CsK5O2I2 (Cmmm) by HSE06 → calculated direct gap Eg^dir 2.00 eV